First-principles data

formula & symmetry & case & method & remark & computed E_gap [eV] & observed \\
\hline
ilmenite-type CdSnO3 & - & +2.4% strain along the [1-100] axis, no transverse cell relaxation & GW (G0W0@HSE06) & - & 2.88 & unstrained CdSnO3 (ilmenite, R-3): band gap 3.07 eV \\
Ir3Fe & P63/mmc & - & optPBE-vdW & not the ground state & 0.00 & - \\
Mg3TiRh4 & P4/mmm, No. 123 & +3.6% uniaxial deformation along [001] & N12-SX & - & 0.00 & - \\
Ni2GeSi & Pmc21 & - & r2SCAN meta-GGA & - & 0.00 & - \\
C20H16Br4FeS8Se8 & P-1, No. 2 & -0.5% uniaxial deformation along [010] & HSE06+D3(BJ) & - & 0.00 & - \\
TiPt2S2Se4 & P-3m1, No. 164 & (0001) in-plane biaxial strain of -2% & vdW-DF3-opt2 & - & 0.00 & - \\
Y4Al5Zn & Amm2, No. 38 & +1% uniaxial deformation along [100] & HSEsol & - & 0.00 & - \\
L12 ZrIr3 & Pm-3m, No. 221 & - & DFT (PBEsol) & - & 0.00 & - \\
NbS2 & R-3m, No. 166 & - & HSE06+D3(BJ) & - & 0.00 & NbS2 (2H, P63/mmc): band gap 0 eV (a metal, no gap) \\
Cu2CdHfSe4 & I-42m & +1% uniaxial strain along [001], other dimensions held & HSE06 hybrid DFT & - & 2.02 & - \\
C6H11NO5 & P1, No. 1 & +0.5% uniaxial deformation along [010] & rVV10 & - & 4.66 & - \\
S & C2/c, No. 15 & pressure: 4 GPa & HSE06+D3 & - & 2.95 & S (orthorhombic, Fddd) at ambient pressure: band gap 2.6 eV \\